First-principles data

Crystal & Symmetry & System & Functional & Remark & Result \\
\hline
polar orthorhombic (Pca21) ZrO2 with In on 6.25% of the cation sites and compensating vacancies on 1.56% of the O sites & - & (001) film at -2% biaxial strain, one quasi-random Zr30In2O63 cell, uniform polarization reversal through the tetragonal structure & r2SCAN+rVV10 & - & mean travel of the anions relative to the cations 0.571 Å; effective charge of an anion over its travel -2.05 e \\
the gas-phase insertion SiH(CH3)3 + SiCl2 → CH3SiH(CH3)SiCl2CH3 & - & - & ωB97X-D3(BJ) & - & Hirshfeld charge on the less positive Si at the reaction site in the product 0.26 e; Hirshfeld charge on the more positive Si at the reaction site in the product 0.27 e \\
surface reaction Ru(CO)4_ads → Ru(CO)3_ads + CO_ads on Ru(0001) with an O precoverage of 5.9 × 10¹⁴ atoms/cm² & - & surface cell area 1.02 nm² & optB88-vdW//rev-vdW-DF2 & the same calculation in rev-vdW-DF2 missed its lab check on clean surfaces' barriers; the layer rearranges into a higher form than its reference, and a lower one may exist & activation barrier from the adsorbed reactant 0.20 eV; energy of the transition state relative to the gas-phase reactant -2.75 eV \\
amorphous In-Ga-Zn oxide (In:Ga:Zn = 3:2:1) & - & In atom (bonded to 6 O; 3.81 Å from the defect) at an O vacancy (charge 0; the missing O was bonded to 2 In and 1 Ga; nearest metals In at 1.7 Å, In at 1.9 Å, Ga at 2.6 Å, Ga at 3.1 Å and Ga at 3.4 Å) & LAK on r2SCAN geometries & such values missed their lab check, which had only other elements; a learned potential made the glass & quadrupole coupling C_Q of ¹¹⁵In -160 MHz \\
the gas-phase ion-pair formation e⁻ + MnCp(CO)2(PH3) → MnCp(CO)(PH3)⁻ + CO⁺ + e⁻ & - & - & ωB97M-V//ωB97X-D3(BJ) & not checked against measurements; the double hybrid and the other functionals disagree & thermochemical threshold energy at 0 K 15.43 eV \\
monoclinic ZrO2 & P21/c & F on O's site next to Si on Zr's site, charge -1, on the O site with 4 Zr at 2.15 to 2.27 Å, atom: F with 3 Zr at 2.19 to 2.29 Å, 3 O at 2.44 to 2.59 Å and 1 Si at 2.71 Å, part of the defect & r²SCAN & - & Bader charge of F (ground state) -0.81 e \\
a free-standing (001) film of 6 cation layers cut from antipolar orthorhombic (Pbca) HfO2 & - & indexed on a 10.0 × 5.2 × 5.0 Å cell, at +3% biaxial strain, bare & one-shot HSE06 on r2SCAN+rVV10 orbitals and geometries & not checked against measurements; it may have no barrier to the lower form; only metastable & surface energy (mean of both faces, relative to the equally strained crystal) 1.53 J/m²; energy relative to the bulk monoclinic (P21/c) phase without strain 585.6 meV per cation \\
vacant Si site near the interface between a SiO2 overlayer and Si0.75Ge0.25(110) constrained to the in-plane lattice of Si & - & depth in Si0.75Ge0.25 = 4.7 Å relative to interface 1, first-shell neighbours 1×Ge, 3×Si & HSE & one site in one model; this method missed its lab check & vertical level above valence band of Si0.75Ge0.25 (charge -1 to -2) 1.11 eV; relaxation energy after the vertical transition (charge -1 to -2) 0.26 eV; vertical level above valence band of Si0.75Ge0.25 (charge -2 to -1) 0.49 eV; relaxation energy after the vertical transition (charge -2 to -1) 0.36 eV; mass-weighted displacement ΔQ between the charge states (-1/-2) 5.7 amu^½ Å \\
homogeneous gas-phase protolytic reaction between WCl4I and HI producing WCl3I2 and HCl & - & - & transition-state theory with Eckart tunneling on PW6B95-D3(BJ)//ωB97X-D3(BJ) & the same calculation in ωB97M-V missed its lab check on rates; strong spin-orbit coupling is left out & log10 of the rate constant in cm³ molecule⁻¹ s⁻¹ (100 °C, high-pressure limit) -15.8; log10 of the rate constant in cm³ molecule⁻¹ s⁻¹ (200 °C, high-pressure limit) -15.3; log10 of the rate constant in cm³ molecule⁻¹ s⁻¹ (300 °C, high-pressure limit) -15.0; log10 of the rate constant in cm³ molecule⁻¹ s⁻¹ (400 °C, high-pressure limit) -14.7 \\
cubic RuSi & Pm-3m, no. 221 & Pt replacing Ru, rich limits from the elemental reference phases or the onset of spontaneous vacancy formation, neglecting secondary compound phases & optB86b-vdW on r2SCAN geometries & not checked against measurements; may not be converged with the cell's size & solution energy (Ru-rich, Pt from bulk Pt) 0.66 eV; solution energy (Si-rich, Pt from bulk Pt) 0.06 eV \\
α-cristobalite SiO2(101) with 4.9 F per nm² & - & ligand transfer F* + SnCl4 → Cl* + SnFCl3, which hands Cl to a top Si atom (originally bonded to 3 O and 1 F), 1.63 nm² cell & rev-vdW-DF2//r2SCAN+rVV10 & r2SCAN+rVV10 missed its lab check on barriers & activation barrier (from the adsorbed state) 1.54 eV; transition-state energy (relative to the separated reactants) 1.24 eV; reverse barrier (from the adsorbed products) 0.75 eV; overall barrier (largest rise from any state to a later one, desorption included) 1.54 eV \\
zinc blende BP & F-43m, no. 216 & Mn replacing B & HSE & this method missed its lab check on levels & zero phonon line (hole capture at charge -1) 1.61 eV; relaxation energy (hole capture at charge -1) 0.11 eV; mean phonon energy (hole capture at charge -1) 82 meV; lower bound on the Huang Rhys factor (hole capture at charge -1) 1.4; classical barrier to nonradiative capture (hole capture at charge -1) 5.03 eV; emission peak if radiative (hole capture at charge -1) 1.50 eV \\
wurtzite AlN & P63mc & Mg on Al's site next to a vacancy of Al, charge 0, spin 1, about Cs symmetry, nucleus: Al with 4 N at 1.83 to 1.89 Å, 1.89 Å from the atom with the most spin, mean of 2 alike & r2SCAN on HSE06 geometries & the ground state is unsure; may be spin-contaminated; the isotropic part lacks core polarization & isotropic ²⁷Al hyperfine coupling a -14.2 MHz; axial ²⁷Al hyperfine coupling b (A∥ = a + 2b) 0.51 MHz \\
clean RuAl(110) & - & surface Ru atom (bonded to 6 Al and 4 Ru, and to 2 C of the adsorbate; 0.2 Å above the adsorbate-free surface's top heavy atom) beside intact adsorbed CoCp2, adsorption density 1.00 nm⁻² & r2SCAN on r2SCAN+rVV10 geometries & partly dissociated, with a bond stretched by over 18%; may be in another magnetic state; at best metastable, as a reacted form is lower & Bader charge of Ru (ground state) -1.39 e; Bader charge of Ru (with the core hole, counting its charge) -1.31 e \\
non-crystalline In-Zn oxide of metal composition In:Zn = 5:1 & - & O atom (of a hydroxyl; neighbours In at 2.24 Å (which has 6 O), In at 2.42 Å (5 O), In at 2.51 Å (5 O); H at 0.971 Å; 0.97 Å from the defect) at an O vacancy holding two H (charge +2; as one H on metal and a hydroxyl; the missing O was bonded to 3 In; nearest metals In at 2.0 Å, In at 2.3 Å, In at 2.7 Å, Zn at 2.8 Å and In at 3.5 Å) & HSE06 on r2SCAN geometries & such values missed their lab check; a learned potential made the glass & quadrupole coupling C_Q of ¹⁷O -6.05 MHz; field-gradient asymmetry η 0.60 \\
amorphous In-Ga-Zn oxide (In:Ga:Zn = 3:1:1) & - & In atom (with a share of the trapped electrons; neighbours O at 2.14, 2.15, 2.23 and 2.41 Å; nearest metal In at 2.85 Å; 4.0 Å from the defect) at interstitial H (charge -1; as a hydroxyl; nearest metals Zn at 2.3 Å, In at 2.5 Å, Zn at 2.5 Å, In at 2.7 Å and In at 3.0 Å) & r²SCAN & such values missed their lab check, which had only other elements; a learned potential made the glass; metals trap two of the electrons, and in HSE06 such forms are almost never as stable as charge +1 & quadrupole coupling C_Q of ¹¹⁵In -304 MHz; field-gradient asymmetry η 0.49 \\
GaN(0001), with OH on three in four of the top Ga atoms and H2O on the rest & - & reaction O-H* + ZnEt2 → O-ZnEt* + C2H6 (first ligand exchange), 1.05 nm² cell & r2SCAN+rVV10 & this method missed its lab check on barriers; a higher saddle may lie on the way; other bonds change too; the polar slab has an unscreened field; the saddle covers only a later part of the step; the saddle covers only part of the step & reverse barrier (from the adsorbed products) 0.23 eV \\
borophosphosilicate glass with three B and two P to 14 Si (modelled as Si28B6P4O75) & - & reaction Si-O + HBr → Si-Br + H-O of one molecule with one Si-O bond, at one 1.63 Å bond picked as typical, with the attacked Si bonded to 4 O, and the leaving O to 2 Si at an angle of 141° to the bond & PBE0-D3(BJ) on r2SCAN+rVV10 geometries & not checked against measurements; the glass is a bond-switching model & energy of the molecule beside the bond before it reacts (relative to the free gas and the empty glass) -0.07 eV \\
gaseous MoH(C6H6)I(CO)2 & - & - & ωB97X-D3(BJ) & - & dipole moment 7.25 D \\
In-Ga-Zn oxide (amorphous, 2:1:2 metal atomic ratio) & - & Zn atom (bonded to 4 O; 3.68 Å from the defect) at an O vacancy holding one H (charge +1; as H on metal; the missing O was bonded to 3 In and 1 Zn; nearest metals In at 1.8 Å, Zn at 2.0 Å, In at 2.2 Å, Ga at 3.5 Å and Zn at 3.7 Å) & r²SCAN & such values missed their lab check; a learned potential made the glass; includes a lasting rearrangement of the glass & quadrupole coupling C_Q of ⁶⁷Zn -15.6 MHz; field-gradient asymmetry η 0.10 \\
gas-phase dissociative electron attachment e⁻ + GaMe2(tBu) → GaMe2⁻ + tBu & - & - & CCSD(T)//ωB97X-D3(BJ) & not checked against measurements & thermochemical threshold energy at 0 K 1.81 eV \\
substitutional carbon (C_O) with additional hydrogen near the a-Al2O3/a-InGaZnO4 heterointerface & - & 0.1 angstroms inside the InGaZnO4 (amorphous) from interface 2 & TASK & one site in one model; a metastable level in HSE06; the glass itself may hold the carrier; the defect moves or rebonds away from this site; includes a wider rearrangement of the stack; an unsure charge correction; its depth differs with its charge; the same calculation in HSE06 missed its lab check & transition level above valence band of amorphous InGaZnO4 (+4/+3) 0.11 eV \\
polar Pca2_1 HfO2(111) slab between the (0001) faces of two ruthenium electrodes shorted together & - & 6 cation planes thick, hcp Ru strained to fit the film, abrupt single-domain model, polarization counted from cubic fluorite, with 1/2 O added and 1/2 H added for each outermost cation at its top interface, polarized away from the top interface & RPBE on r2SCAN+rVV10 geometries & not checked against measurements & shift of the top interface's electron barrier from the stoichiometric interface's 0.40 eV \\
tetragonal NbAs & I41md, no. 109 & freestanding 0.68 nm (112) film, non-symmetric slab, 6 layers of atoms, niobium-terminated upper face decorated with ordered nitrogen adatoms at an areal density of 3.2 nm⁻² & PBEsol on rescaled r2SCAN geometries & functionals differ widely on its moments & density of states at the Fermi level (per atom of the conductor) 0.764 states/(eV atom) \\